DFT results

Crystal & Symmetry & System & Method & Remark & Result \\
\hline
TiCp adsorbed on Al-terminated γ-TiAl(110) & - & - & rev-vdW-DF2 & - & q$_{Bader}$(ads) 0.47 e; ΔWF on adsorption, 1.37 nm² per adsorbate -0.17 eV; wavenumber of the stiffest harmonic adsorbate mode 3152 cm⁻¹ \\
InP & F-43m & interstitial H at the intrinsic stacking fault on (111), charge +1, relative to its lowest site in the bulk on the polar fault's lower-energy side & PBEsol on rescaled r²SCAN geometries (VASP) & not checked against measurements; uncertain by about 0.005 eV from the potential step across the fault & site energy at 1.9 Å from the fault center toward the cation face, next to 1 P -0.044 eV \\
gaseous CHF2CF2CH2F & - & name: 1,1,2,2,3-pentafluoropropane & B2GP-PLYP-D3(BJ)//ωB97X-D3(BJ) & not checked against measurements; the ion is at best metastable & adiabatic electron affinity (anion is a weakly bound complex of fragments) 0.08 eV \\
gas-phase ligand exchange Cu(acac)2 + SiH2Cl2 → CuH(acac) + SiHCl2OC(CH3)(CHC(CH3)(O)) & - & acac: acetylacetonate & PBE0-D3(BJ)//ωB97X-D3(BJ) & not checked against measurements; the saddle lies below the separated products & enthalpy of activation at 298 K (doublet pathway, from separated reactants) 43.5 kJ/mol \\